HSE06//r2SCAN+rVV10 predicts that O-covered diamond(100) at 23.7 O atoms/nm², starting from the clean (2×1) symmetric-dimer surface (in-plane supercell area: 1.01 nm2) (remark: a rebuilt layer, which a real surface needn't reach; r2SCAN+rVV10 missed its lab check on level shifts; r2SCAN+rVV10's magnetism here may be an artefact) has a vacuum level shift relative to the unmodified surface, referenced to the electrostatic potential deep in the slab of 3.49 eV.